Computed values

- silicon carbide [P63mc], carbon recoil atom, 4H polytype, PKA on one of the inequivalent sites with 4 Si nearest neighbors, 192-atom supercell at 0 K, recoil along [-0.03 -0.97 1 0.8], 57° from the direction to a bonded neighbor, impact parameter 1.6 Å with the Si atom 4.1 Å ahead, single trajectory at a PKA energy of 22.6 eV: HSE06 on r2SCAN geometries (remark: not checked against measurements) energy stored in the relaxed damage 11.69 eV
- silica, silicon recoil atom, α-quartz form, 0 K, 180-atom system, knock-on in the [0.5 0.5 -1 -0.51] direction of an atom with 4 bonded O neighbours, aimed 36° away from one, initial line of flight missing the O site 3.4 Å ahead by 0.7 Å: r2SCAN molecular dynamics (remark: not checked against measurements) energy stored in the relaxed damage (after a recoil of 39.1 eV) 8.24 eV, energy stored in the relaxed damage (after a recoil of 42.8 eV) 14.49 eV
- silicon nitride, nitrogen recoil atom, prototype: β-Si3N4, PKA site: on 3-fold axis, CN = 3 (Si), cell: 182 atoms, T = 0 K, PKA direction: [-0.17 -0.01 0.19 -1], angle to PKA→bonded neighbor vector: 70°, impact parameter b = 1.2 Å for N 3.8 Å ahead, E_PKA = 15.7 eV, one trajectory: DFT (r2SCAN) (remark: not checked against measurements) energy stored in the relaxed damage 8.39 eV
- germanium [Fd-3m], germanium recoil atom, PKA coordinated by 4 Ge, 144-atom supercell, 0 K, recoil direction [-1 -0.48 0.9], 16° from the direction to a bonded neighbor, impact parameter 0.7 Å with the Ge atom 2.4 Å ahead: r2SCAN molecular dynamics (remark: not checked against measurements) energy stored in the relaxed damage (after a recoil of 13.1 eV) 6.19 eV, energy stored in the relaxed damage (after a recoil of 14.3 eV) 6.00 eV
- gallium arsenide [F-43m], arsenic recoil atom, single 11.9 eV recoil event, 4 Ga nearest neighbours, 144-atom supercell at 0 K, initial velocity ~3° from [111] and 68° from the vector to one of those neighbours, aimed to miss the Ga atom 4.2 Å ahead by 2.1 Å: DFT (r2SCAN) (remark: not checked against measurements) energy stored in the relaxed damage 6.80 eV
- carbon [Fd-3m], carbon recoil atom, single 32.6 eV recoil event, 4 C nearest neighbours, 184-atom supercell at 0 K, initial velocity ~3° from [-1-1-1] and 69° from the vector to one of those neighbours, aimed to miss the C atom 4.6 Å ahead by 0.2 Å: PBEsol on r2SCAN geometries (remark: not checked against measurements; run without spin, though a magnetic state lies lower) energy stored in the relaxed damage 17.49 eV
- aluminum nitride [P63mc], aluminum recoil atom, wurtzite, PKA bonded to 4 N, 192-atom supercell at 0 K, recoil direction [-0.51 0.89 -0.38 -1], 42° from the direction to a bonded neighbor, impact parameter 0.5 Å with the N atom 4.3 Å ahead, single trajectory at a PKA energy of 51.4 eV: PBEsol on r2SCAN geometries (remark: not checked against measurements) energy stored in the relaxed damage 11.07 eV